Q: What does ωB97X-D3(BJ) give for gaseous PH2 (name: phosphorus dihydride)?
A: The P–H distance (center to ligand) is 1.420 angstrom and the H–P–H angle is 92 deg.

Q: What does ωB97X-D3(BJ) give for gaseous PH2Cl⁺ (doublet, cation of: chlorophosphine)?
A: The P–H distance (center to ligand) is 1.406 angstrom, the d(P–Cl) is 1.928 angstrom, the ∠Cl–P–H is 111 deg and the H–P–H angle is 111 deg.

Q: What does ωB97X-D3(BJ) give for gaseous PHEt (name: ethylhydridophosphorus)?
A: The P–H distance (center to ligand) is 1.422 angstrom, the P–C distance (center to ligand) is 1.846 angstrom and the ∠C–P–H is 96 deg.

Q: What does ωB97X-D3(BJ) give for gaseous PHF2⁻ (doublet, anion of: difluorophosphine) (remark: the ion is at best metastable)?
A: The d(P–H) is 1.420 angstrom, the P–F distance (center to ligand) is 1.817 angstrom, the F–P–F angle is 169 deg and the ∠F–P–H is 84 deg.

Task: estimate the PBE0-D3(BJ) result for gaseous PH.
Answer: P-H bond length (central atom to ligand) 1.427 angstrom, IAO partial charge of the central P atom -0.02 e and net Bader charge on the P center 0.52 e

Q: What does ωB97X-D3(BJ) give for gaseous PH2(SH)⁻ (doublet, anion of: (sulfanyl)phosphine)?
A: The P–H distance (center to ligand) is 1.418 angstrom, the d(P–S) is 2.820 angstrom, the H–P–H angle is 93 deg, the smallest ∠(H–P–S) is 86 deg and the θ_max(H–P–S) is 87 deg.

Task: estimate the ωB97X-D3(BJ) result for gaseous PH2(SMe)⁺ (doublet, cation of: (methanethiolato)phosphine).
Answer: P–H distance (center to ligand) 1.409 angstrom, d(P–S) 2.019 angstrom, H–P–H angle 106 deg, smallest ∠(H–P–S) 103 deg and θ_max(H–P–S) 107 deg

Task: estimate the ωB97X-D3(BJ) result for gaseous PHCl2 (name: dichlorophosphine).
Answer: d(P–H) 1.415 angstrom, P–Cl distance (center to ligand) 2.047 angstrom, Cl–P–Cl angle 102 deg and ∠Cl–P–H 95 deg